At the DFT (r2SCAN) level, a free-standing 2D crystal of SnGeBi2Sb2Se8 (remark: doubtful: it includes the strain energy of another functional's geometry) shows a mixing energy relative to isostructural SnGeBi4Se8 and SnGeSb4Se8 sheets of 1.794 meV atom⁻¹.